* Bi2PtRuZr2 [I-42d, #122]: r2SCAN mean Bader basin volume (Zr) 15.7 Å³, mean Bader basin volume (Ru) 22.9 Å³, mean Bader basin volume (Pt) 26.0 Å³, mean Bader basin volume (Bi) 27.1 Å³